We ran LC-ωPBE-D3(BJ)/SMD//B3LYP-D4 on the aqueous cleavage of the Zr-O bond of Zr(OSiH3)2(OH)-OSiH3 (a cluster model of a silicate of Zr) by OH⁻ (3 further explicit waters, etchant at 1 mol/L, hydrolysis) (remark: this method missed its lab check; the change with temperature is unreliable; the vibrations don't confirm a saddle; the metal has fewer neighbors than in many solids, so may react far more easily than its film; the metal may hold too few waters; ωB97M-V's barriers on metals are below measured ones; forms with a further bridge, which can be much lower, were left out) and found that its per-bond log10 TST rate (rate in s⁻¹) for 1 M etchant at T = 80 °C is 5.3.
We ran DFT (r2SCAN) on Rh on Pt's site at the intrinsic stacking fault on (111) in Pt (space group Fm-3m) (remark: this method probably overstates the magnetism) and found that its m_Rh at the fault-plane nearest site is 0.88 μB and its local magnetic moment on Rh in the bulk-like region away from the fault is 0.69 μB.
We ran a mean-field microkinetic model on RPBE//rev-vdW-DF2 (worse than guessing on published processes) on thermal ScI3–SiHCl3–H2 ALD of ScSi onto a ScSi(010) slab terminated by both Sc and Si (axes c < a < b) (doses: 10 Pa for 2 s then 100 Pa for 10 s then 100 Pa for 10 s, with 5 s purges) (remark: this model missed its lab check; the model has no silicide that is richer in Si; some by-products' volatility is assumed; self-limited growth) and found that its net Sc deposition per ALD cycle at 400 °C is 0.57 atoms/nm².
We ran HSE06 on r²SCAN+rVV10 geometries on antipolar orthorhombic (Pbca) Hf0.5Zr0.5O2 with Ba on 6.25% of the cation sites and compensating vacancies on 3.12% of the O sites (clamped to the polar phase's (111) plane at 0% biaxial strain, in its own lowest orientation, one quasi-random Hf15Zr15Ba2O62 cell) (remark: not checked against measurements) and found that its energy difference from the polar Pca2_1 film, E − E_film(Pca2_1) is -21.1 meV per formula unit.
We ran HSE06-D3(BJ)//r²SCAN+rVV10 on the reaction Ga* + 3 F* + 3 Si(CH3)3(OCH3)(g) → Ga(OCH3)3(g) + 3 SiF(CH3)3(g) at the added Ga atom (originally bonded to 6 F) on GaF3(01-12) with a single GaF3 unit added (2.01 nm² cell) (remark: r2SCAN+rVV10 missed its lab check on which materials etch) and found that its energy of the overall reaction per atom removed is 1.74 eV.
We ran r²SCAN with half a core hole on an O atom (neighbours Ga at 2.04 Å (which has 6 O), In at 2.12 Å (5 O), In at 2.19 Å (6 O), In at 2.26 Å (7 O)) in a-InGaO (In:Ga = 2:1) (defect-free, quenched sample 2, 1 eV broadening, energy scale calibrated to ZnO's measured peak) (remark: such values missed their lab check; a learned potential made the glass) and found that its O K-edge onset energy (σ = 0.25 Mb) is 532.00 eV, its O K-edge XAS centroid (528–548 eV) is 538.34 eV, its 1st peak energy in O K-XANES (of 3 peaks) is 534.3 eV, its photon energy of O K-edge absorption peak 2 of 3 is 539.0 eV and its O K-edge absorption peak energy (3rd of 3 peaks) is 540.8 eV.
When a Hf substitutional on In neighboring an interstitial F atom in bixbyite In2O3 (space group Ia-3) (charge +1, spin 1/2, on the In site with 6 O at a mean 2.19 Å, about C1 symmetry, nucleus: In with 6 O at 2.11 to 2.24 Å, 4.61 Å from the atom with the most spin) is calculated with r²SCAN on HSE06 geometries (remark: a lower, rearranged state exists; the isotropic part lacks core polarization), the ¹¹⁵In isotropic hyperfine constant is -37.6 MHz and the anisotropic ¹¹⁵In hyperfine interaction constant b (A∥ = a + 2b) is 1.77 MHz.
When a Si substitutional on B neighboring a N-site vacancy in cubic BN (charge 0, spin 1, about C3v symmetry, nucleus: N with 4 B at 1.56 to 1.58 Å, 3.39 Å from the atom with the most spin, mean of 3 alike) is calculated with hybrid DFT (HSE06) (remark: the sign means little, as η is near 1), the ¹⁴N nuclear quadrupole coupling constant is 0.29 MHz and the asymmetry parameter η is 0.95.
We ran hybrid DFT (HSE06) on a Ce substitutional on Ga in cubic Ga3AlP4 (space group P-43m) (an ordered alloy) (remark: not checked against measurements) and found that its stable dopant charge state q (the only one) is 0.00 e.
We ran HSE06-D3(BJ)//r²SCAN+rVV10 with a ωB97M-V cluster correction on the reaction O-WF5* + Me2NNH2 → O-WF4(NHNMe2)* + HF (co-reactant's ligand exchange; following O-H* + WF6 → O-WF5* + HF; the grafted W is bonded to one O of the surface) on (101)-oriented alpha-cristobalite SiO2 with a silanol number of 4.9 OH/nm2 (all single silanols) (1.63 nm² cell) (remark: r2SCAN+rVV10 missed its lab check on barriers) and found that its reaction barrier with respect to the adsorbed initial state is 1.27 eV, its TS energy relative to isolated reactants is 0.12 eV and its backward activation energy from the adsorbed product complex is 0.78 eV.
When Zr(CH3)2Cp2 adsorbed on Al-terminated D023-ZrAl3(110) is calculated with r²SCAN+rVV10//rev-vdW-DF2 (remark: the same calculation in rev-vdW-DF2 missed its lab check on binding energies), the harmonic ΔG_ads at 200 °C, 10 Pa is 0.58 eV, the harmonic ΔG_ads at 300 °C, 10 Pa is 0.87 eV and the harmonic ΔG_ads at 400 °C, 10 Pa is 1.15 eV.
When oxygen vacancy near the a-Y2O3/a-SiO2 interface (0.2 Å into the amorphous SiO2 from interface 1, at a site bonded to 2 Si + 1 Y) is calculated with DFT (r2SCAN) (remark: one site in one model; not converged with the cell's size; the same calculation in HSE06 missed its lab check), the effective correlation energy U (negative for negative-U behavior), charge state +1 is -1.23 eV.
When the elementary step SiH2I2* → SiH2I* + I* on the Cl-precovered (8.8 per nm²) Si-terminated RhSi(011) surface of MnP type, axes b < a < c (1.58 nm² cell) is calculated with r²SCAN+rVV10//rev-vdW-DF2 (remark: the same calculation in rev-vdW-DF2 missed its lab check on clean surfaces' barriers; a lower path may have been missed), the activation energy from the adsorbed reactant is 0.99 eV and the reverse activation barrier from the separately adsorbed products is 1.97 eV.
When an Al substitutional on Zn neighboring an In-site vacancy in monoclinic InGaZnO4 (space group P2/m) (with its cations ordered, on the In site with 6 O neighbours at a mean 2.19 Å, net spin 1 μB at charge -1 and 0 μB at charge -2) is calculated with DD-r²SCAN, the mass-weighted atomic displacement between the relaxed -1 and -2 charge states is 3.04 amu^½ Å and the maximum atomic displacement between charge states -1 and -2 is 0.20 Å.
When an O vacancy with added F near the interface of amorphous HfO2 on amorphous SiO2 (model 2) (0.3 Å into the amorphous HfO2 from interface 1) is calculated with DFT (r2SCAN) (remark: one site in one model; a lower structure may be missing; not checked against measurements), the DFT reaction energy of passivation against F2 molecules, E_F at mid-gap in amorphous HfO2 (negative values exothermic) is -4.89 eV and the energy change on passivation from HF, evolving 1/2 H2, with the Fermi level at midgap of amorphous HfO2 (exothermic < 0) is -2.07 eV.
We ran LAK on r²SCAN geometries on an O atom (bonded to 1 Ga and 2 Zn; 2.81 Å from the defect) at an O vacancy holding one H (charge -1; as H on metal; the missing O was bonded to 2 Ga and 1 Zn; nearest metals Ga at 1.9 Å, Zn at 2.1 Å, Ga at 2.6 Å, Zn at 3.0 Å and Zn at 3.1 Å) in amorphous Ga-Zn oxide (Ga:Zn = 1:1) (remark: such values missed their lab check; a learned potential made the glass; metals trap two of the electrons) and found that its oxygen-17 quadrupolar coupling C_Q is 3.80 MHz.
We ran hybrid DFT (HSE06) on interstitial H near the interface of pseudomorphic Al0.5Ga0.5N on GaN(0001) (2.7 Å into the GaN from interface 1, the Ga face, (0001), of GaN against Al0.5Ga0.5N, bonded to 1 N at charge +1, bonded to 3 Ga at charge -1) (remark: one site in one model) and found that its total spin magnetisation in charge state -1 is 0.00 μB, its d(H–Ga), shortest bond of the H atom, q = -1 is 1.833 Å and its IAO charge on the hydrogen atom (q = -1) is -0.25 e.
When one impact of a neutral 15 eV He atom on bare W(100) (incident along the normal, on a line that passes 1.18 Å from W at the top and 1.37 Å from W 1.5 Å below the top, slab at 0 K) is calculated with RPBE on r²SCAN geometries (remark: not checked against measurements; a longer run might end differently; one trajectory, not a mean; too near zero to tell its sign), the irreversible energy change: relaxed slab with the He and all ejecta at rest, over the untouched slab and the free projectile is 0.10 eV.
We ran r²SCAN+rVV10 on the band of the Si-H stretch of SiH bonded to three C (one mode per cell) at the reacting site before the step H* + H* → H2(g) (at an atom of a step's edge and the lower terrace's nearest (C-H and Si-H); with very narrow terraces) on H-covered 4H-SiC(0001) with bilayer steps (2.6 nm² cell) (remark: not checked against measurements) and found that its IR intensity per cell from the dynamic dipole normal to the surface is 12 km/mol.
When the (33-65) twin interface in WC-type TaN is calculated with PBEsol + Landauer transport (remark: the same calculation in r2SCAN missed its lab check on pure metals' clean boundaries; a lower structure may exist; sensitive to the cell, as the crystal has few channels; its magnetic state is unsure), the specific resistance (resistance × area) is 46.3 fΩ m², the average reflection probability R is 65.3 % and the Landauer conductance divided by cross-sectional area is 0.01411 ×10¹⁵ S/m².
We ran r²SCAN+rVV10 on the band of the bend of SiH bonded to three Ir (the lower in wavenumber of 2 such; one mode per cell) at the reacting site after the step SiH3* → SiH2* + H* (earlier: SiH4 dissociates at its bond to H) on clean Ir(111) (1.0 nm² cell) (remark: not checked against measurements; one H had left the Si atom beforehand, which the equation doesn't show; the product may have lower forms) and found that its IR intensity per cell from the dynamic dipole normal to the surface is 0.0 km/mol.
When the ligand transfer F* + CCl4 → Cl* + CFCl3, which hands Cl to a top Al atom (originally bonded to 2 O and 2 F) on fluorinated α-Al2O3(0001) with 10.2 F/nm² (1.37 nm² cell) is calculated with HSE06-D3(BJ)//r²SCAN+rVV10 (remark: not checked against measurements; the starting site has a lower form), the ΔE_ads before reaction (negative if bound) is -0.40 eV, the reaction energy at infinite separation of both reactants and products is -0.10 eV, the energy change from the separated reactants to the products as adsorbed, desorption not included is -0.42 eV and the reaction energy of the product desorption step is 0.32 eV.
We ran DFT (r2SCAN) on a Sc substitutional on Hf neighboring an O-site vacancy in HfZrO4 (space group Pc) (on the O site with 2 Hf + 2 Zr neighbours at a mean 2.19 Å, net spin 1 μB at charge 0 and 0 μB at charge -1, in a metastable form at charge 0) (remark: such energies were too low in their lab check) and found that its vertical emission energy for radiative capture of an electron by the defect in charge state 0 is 0.34 eV and its vertical defect-to-conduction-band transition energy, initial charge -1 is 2.02 eV.
When gaseous CeC16H36O4 in the saturated vapor over solid Ce2(OtBu)8 (molecular crystal, space group P21/c, 2 formula units per primitive cell) is calculated with rev-vdW-DF2 (remark: this method missed its lab check on differences between like compounds; melting and decomposition are ignored; this method overstates metal-organics' vapor pressures, on average over tenfold; a very soft mode may overstate the entropy and pressure; this functional's sublimation energies depend on the pseudopotentials), the mole fraction at the temperature giving a vapor pressure of 1 Torr is 1.
When the exit-channel complex of the gas-phase protolysis PtF6 + (CH3)2NNH2 ⟶ Pt(CH3N(CH3)NH)F5 + HF (triplet) is calculated with ωB97X-D3(BJ), the H-F bond distance (bond that forms during the reaction) is 0.96 Å and the H-F MBO (bond formed on reaction) is 0.88.
When gaseous MnEt(CO)5 (name: pentacarbonyl(ethyl)manganese) is calculated with binary-encounter-Bethe (BEB) theory on G0W0 levels//ωB97X-D3(BJ) (remark: not checked against measurements), the total electron-impact ionization cross section Q_ion(70 eV) is 24.5 Å², the total electron-impact ionization cross section Q_ion(100 eV) is 24.9 Å², the total electron-impact ionization cross section Q_ion(200 eV) is 21.2 Å², the total electron-impact ionization cross section Q_ion(500 eV) is 13.2 Å² and the total electron-impact ionization cross section Q_ion(1000 eV) is 8.21 Å².
We ran RPBE//rev-vdW-DF2 on SiH3Cl adsorbate on the Si-terminated (111) surface of CoSi2 precovered with 3.4 C₂H₅C₅H₄ per nm² (1.49 nm² cell) (remark: the same calculation in rev-vdW-DF2 missed its lab check on clean surfaces; the layer has a lower arrangement that the search missed; the clean surface's cell may differ in width) and found that its shift in adsorption energy vs. the clean surface (positive if weaker) is 0.05 eV.
When the reaction CH3C(CH2)CH2* → tmm* + H* on Hf/N-terminated HfN(100) (tmm: trimethylenemethane) is calculated with r²SCAN+rVV10//rev-vdW-DF2 (remark: the same calculation in rev-vdW-DF2 missed its lab check), the activation energy from the adsorbed reactant is 1.25 eV.
When a vanadium substitutional on Ga in β-Ga2O3 (space group C2/m) (on the Ga site with 4 O neighbours at a mean 1.84 Å, net spin 0 μB at charge +2 and 1 μB at charge +1, in a metastable form at charge +1) is calculated with DD-r²SCAN (remark: such values missed their lab check), the ΔE_rel at q = +2, initial geometry q = +1 is 1.36 eV, the HR factor, q = +2, starting at the q = +1 geometry is 26, the effective phonon energy ħΩ in charge state +2, along the +2/+1 configuration coordinate is 47 meV, the ΔE_rel at q = +1, initial geometry q = +2 is 1.42 eV, the HR factor, q = +1, starting at the q = +2 geometry is 27 and the effective phonon energy ħΩ in charge state +1, along the +2/+1 configuration coordinate is 47 meV.
We ran RPBE//rev-vdW-DF2 on the reaction Al(CH3)2Cl* → Al(CH3)Cl* + CH3* on Al/Ir-terminated IrAl(110) precovered with 7.8 CH3 per nm² (1.02 nm² cell) (remark: the barrier may be too high, as the path starts above the reactants' lowest state; a structure isn't fully relaxed; it binds differently on the clean surface; the clean surface's value is doubtful) and found that its change in transition-state energy from the clean surface, with both energies relative to the gas is 4.31 eV.
We ran rev-vdW-DF2 on Cu(CH3) on the θ-CuAl2(101) surface terminated by Al and Cu and found that its net atoms-in-molecules (AIM) charge of the adsorbate is -1.39 e, its adsorption-induced work function shift Δφ for a surface area of 1.41 nm² per adsorbate is -0.21 eV and its highest adsorbate normal-mode frequency (harmonic approximation) is 3016 cm⁻¹.
When B on Mg's site next to Ti on Mg's site in MgO (space group Fm-3m) (charge 0, spin 3/2, about C1 symmetry, nucleus: O with 1 B at 1.54 Å and 5 Mg at 2.08 to 2.37 Å, 3.49 Å from the atom with the most spin) is calculated with r²SCAN on HSE06 geometries (remark: a state with opposed spins is lower; the ground state is unsure; in a test radical the isotropic part was over 25% off the all-electron value), the ¹⁷O Fermi contact term is -24.0 MHz and the anisotropic ¹⁷O hyperfine coupling constant b (A∥ = a + 2b) is -1.97 MHz.